gaseous CoBr2, name: cobalt dibromide / ωB97X-D3(BJ) / harmonic wave number ν̃ of vibration 1 of 4 in order of increasing energy 60 1/cm / harmonic wave number ν̃ of vibration 2 of 4 in order of increasing energy 60 1/cm / harmonic wave number ν̃ of vibration 3 of 4 in order of increasing energy 221 1/cm / harmonic wave number ν̃ of vibration 4 of 4 in order of increasing energy 413 1/cm